- CdCaOSe (space group P6_3mc, no. 186): DFT-r2SCAN static k value 11.7